Computed values

barium hexafluoroplumbate(IV) (BaPbF6) (space group R-3m)
functional: PET-MAD-S 1.6 (machine-learned potential)
E_form: -3.0 eV atom⁻¹

Ti2Ru3 (space group I4/mmm)
functional: GGA-PBEsol
E_form: -0.4 eV atom⁻¹

beta-Ni4Mo
functional: DFT-LDA
E_form: -0.1 eV atom⁻¹

TaAg3Se2Te2 (space group Cmm2)
functional: MS2
remark: doubtful: it includes the strain energy of another functional's geometry
E_form: -0.3 eV atom⁻¹

BiSnAg (space group F-43m)
functional: HSE
remark: doubtful: it includes the strain energy of another functional's geometry
E_form: 0.1 eV atom⁻¹

SnY2CaN (space group P4/mmm)
functional: GGA-PBEsol
E_form: -1.2 eV atom⁻¹

Ga3Cu2La (space group P6/mmm)
functional: optB88-vdW
E_form: -0.4 eV atom⁻¹

Al2MoFe3 (space group P3m1)
functional: r²SCAN
E_form: -0.1 eV atom⁻¹

Pd2Fe2ScZr3 (space group I4mm)
functional: r²SCAN
E_form: -0.4 eV atom⁻¹

K6O2S (space group P-31m)
functional: r²SCAN
E_form: -1.1 eV atom⁻¹

Ga2Mg2CaN4 (space group Cm)
functional: GGA-PBEsol
E_form: -0.7 eV atom⁻¹

HfCuGa (space group P-6m2)
functional: GGA-PBEsol
E_form: -0.4 eV atom⁻¹

LiCdAs (space group R-3m)
functional: HSE
remark: doubtful: it includes the strain energy of another functional's geometry
E_form: -0.4 eV atom⁻¹

AlIn2NAs2 (space group Cm)
functional: GGA-PBEsol
E_form: -0.2 eV atom⁻¹

CdCaC2N4 (space group R-3m), superlattice with 1/1 periodicity
functional: optB88-vdW
remark: doubtful: it includes the strain energy of another functional's geometry
E_form: -0.6 eV atom⁻¹

VPd6In (space group P4/mmm)
functional: DFT-LDA
remark: doubtful: it includes the strain energy of another functional's geometry
E_form: -0.4 eV atom⁻¹